First-principles data

We ran HSE06 on r2SCAN geometries on an O atom (bonded to 3 In and 1 Ga; 3.77 Å from the defect) at interstitial H (charge -1; as a hydroxyl; nearest metals In at 2.6 Å, In at 2.8 Å, In at 2.8 Å, In at 2.9 Å and Ga at 3.0 Å) in amorphous indium-gallium oxide (3:1 In:Ga) (remark: such values missed their lab check; a learned potential made the glass; the structure isn't a minimum in HSE06; it may ionize in a larger cell; metals trap two of the electrons, and in HSE06 such forms are almost never as stable as charge +1; includes a lasting rearrangement of the glass) and found that its quadrupole coupling C_Q of ¹⁷O is -2.90 MHz.

We ran r²SCAN on an O atom (bonded to 3 In; 1.56 Å from the defect) at interstitial H (charge +1; as a hydroxyl; nearest metals Zn at 2.4 Å, In at 2.6 Å, Ga at 2.6 Å, In at 2.8 Å and In at 2.9 Å) in a-InGaZnO4 cooled at a rate of 270 × 10¹² K/s (remark: such values missed their lab check; a learned potential made the glass) and found that its quadrupole coupling C_Q of ¹⁷O is 4.55 MHz and its field-gradient asymmetry η is 0.47.

We ran HSE06 on r2SCAN geometries on an O atom (bonded to 2 In and 1 Zn; to 1 In, 1 Ga and 1 Zn without the defect; 2.05 Å from the defect) at an O vacancy holding one H (charge -1; as H on metal; the missing O was bonded to 1 In, 1 Ga and 1 Zn; nearest metals In at 1.7 Å, In at 2.0 Å, In at 2.3 Å, Zn at 2.3 Å and Zn at 3.7 Å) in a-In–Ga–Zn–O with cation ratio In:Ga:Zn = 5:1:6 (remark: such values missed their lab check; a learned potential made the glass; the structure isn't a minimum in HSE06; metals trap two of the electrons, and in HSE06 such forms are almost never as stable as charge +1) and found that its quadrupole coupling C_Q of ¹⁷O is 3.96 MHz.

When an O atom (bonded to 2 In and 1 Zn at 1.87 to 2.12 Å) in a-In–Ga–Zn–O with cation ratio In:Ga:Zn = 4:2:3 (sample 6, generated by quenching, no defect introduced) is calculated with r2SCAN with semicore states (remark: such values missed their lab check; a learned potential made the glass), the quadrupole coupling C_Q of ¹⁷O is 4.68 MHz.

We ran LAK on r2SCAN geometries on an O atom (bonded to 3 In and 1 Ga at 1.99 to 2.58 Å) in a-In–Ga–Zn–O with cation ratio In:Ga:Zn = 10:1:1 (sample 3, generated by quenching, no defect introduced) (remark: such values missed their lab check; a learned potential made the glass) and found that its quadrupole coupling C_Q of ¹⁷O is 2.42 MHz.

When an O atom (bonded to 1 In and 3 Zn at 1.95 to 2.05 Å) in amorphous indium-zinc oxide (1:3 In:Zn) (sample 2, generated by quenching, no defect introduced) is calculated with r2SCAN with semicore states (remark: such values missed their lab check; a learned potential made the glass), the quadrupole coupling C_Q of ¹⁷O is -1.61 MHz.

We ran r²SCAN on an O atom (bonded to 1 In, 1 Ga and 1 Zn; 3.29 Å from the defect) at an O vacancy holding two H (charge +2; as one H on metal and a hydroxyl; the missing O was bonded to 1 In, 1 Ga and 2 Zn; nearest metals Ga at 1.7 Å, Zn at 2.1 Å, Zn at 2.3 Å, In at 2.8 Å and Ga at 3.5 Å) in a-In–Ga–Zn–O with cation ratio In:Ga:Zn = 1:3:2 (remark: such values missed their lab check; a learned potential made the glass) and found that its quadrupole coupling C_Q of ¹⁷O is 5.14 MHz and its field-gradient asymmetry η is 0.51.

We ran r²SCAN on an O atom (bonded to 1 In, 1 Ga and 1 Zn; to 2 In, 1 Ga and 1 Zn without the defect; 2.62 Å from the defect) at interstitial H (charge -1; as H on metal; nearest metals Zn at 1.8 Å, In at 1.8 Å, In at 2.8 Å, Ga at 2.9 Å and In at 3.0 Å) in a-In–Ga–Zn–O with cation ratio In:Ga:Zn = 4:1:1 (remark: such values missed their lab check; a learned potential made the glass; usually not the lowest form at this charge) and found that its quadrupole coupling C_Q of ¹⁷O is -3.30 MHz and its field-gradient asymmetry η is 0.74.